Calculated properties

We ran r2SCAN on cubic CdSe in F-43m, no. 216 (under [100] uniaxial tensile stress) (remark: not checked against measurements; approximate; only a few wavevectors were tested) and found that its σ_true at first loss of stability (elastic instability) is 11.3 GPa and its nominal tensile strain at the onset of instability is 26.0 %.

When cubic V in Im-3m, no. 229 (under [100] uniaxial tensile stress) is calculated with r2SCAN (remark: not checked against measurements; approximate; only a few wavevectors were tested), the σ_true at first loss of stability (elastic instability) is 9.07 GPa and the nominal tensile strain at the onset of instability is 6.0 %.

We ran r2SCAN on NaCl in Fm-3m (in tension along [100], other stresses relaxed) (remark: not checked against measurements; approximate; only a few wavevectors were tested) and found that its σ_true at first loss of stability (by phonon softening) is 2.95 GPa and its nominal tensile strain at the onset of instability is 10.2 %.

We ran r2SCAN on RuSi in Pm-3m (in shear on (001) along [100], other stresses relaxed) (remark: not checked against measurements; approximate; only a few wavevectors were tested) and found that its σ_true at first loss of stability (by phonon softening) is 10.8 GPa and its engineering shear strain at the onset of instability is 10.8 %.

When tetragonal TaAl3 in I4/mmm, no. 139 (D0_22 structure, biaxial tension in (110) with ε₁₁ = ε₂₂, σ₃₃ = 0 along the plane normal) is calculated with r2SCAN (remark: not checked against measurements; approximate; only a few wavevectors were tested), the σ_true at first loss of stability (by phonon softening) is 24.7 GPa and the biaxial ε_eng at instability onset is 13.4 %.

We ran r2SCAN on cubic Mo3Si in Pm-3n, no. 223 (structure type Cr3Si, shear plane (011), shear direction [100], other σij = 0) (remark: not checked against measurements; approximate; only a few wavevectors were tested) and found that its σ_true at first loss of stability (by phonon softening) is 23.8 GPa and its engineering shear strain at the onset of instability is 27.0 %.

When cubic PtAl2 in Fm-3m, no. 225 (fluorite lattice, stretched by the same strain in all directions in the (111) plane, thickness free to change) is calculated with r2SCAN (remark: not checked against measurements; approximate; only a few wavevectors were tested), the σ_true at first loss of stability (by phonon softening) is 13.5 GPa and the biaxial ε_eng at instability onset is 7.1 %.

We ran r2SCAN on cubic ZrN in Fm-3m, no. 225 ([100] tensile test at a constant confining pressure of 4 GPa, other stresses relaxed, stress and strain measured from the hydrostatically compressed state) (remark: not checked against measurements; approximate; only a few wavevectors were tested) and found that its σ_true at first loss of stability (by phonon softening) is 30.9 GPa and its nominal tensile strain at the onset of instability is 9.5 %.

We ran r2SCAN on cubic BaF2 in Fm-3m, no. 225 (CaF2-type, under uniaxial tensile stress along [110]) (remark: not checked against measurements; approximate; only a few wavevectors were tested) and found that its σ_true at first loss of stability (by phonon softening) is 7.94 GPa and its nominal tensile strain at the onset of instability is 15.3 %.

When MoSi2 in P6222 (C40 structure, in tension along [0001], other stresses relaxed) is calculated with r2SCAN (remark: not checked against measurements; treated as a metal, though r2SCAN gives it a small gap; approximate; only a few wavevectors were tested), the σ_true at first loss of stability (by phonon softening) is 31.0 GPa and the nominal tensile strain at the onset of instability is 14.9 %.

When cubic CaO in Fm-3m, no. 225 (under [110] uniaxial tensile stress) is calculated with r2SCAN (remark: not checked against measurements; approximate; only a few wavevectors were tested), the σ_true at first loss of stability (by phonon softening) is 20.4 GPa and the nominal tensile strain at the onset of instability is 15.1 %.

When tetragonal TiAl in P4/mmm, no. 123 (L1_0 phase strained along the normal of (001) with the in-plane dimensions held fixed) is calculated with r2SCAN (remark: not checked against measurements; run without spin, though a magnetic state lies lower at the highest stress; approximate; only a few wavevectors were tested), the σ_true at first loss of stability (by phonon softening) is 9.00 GPa and the nominal tensile strain at the onset of instability is 5.4 %.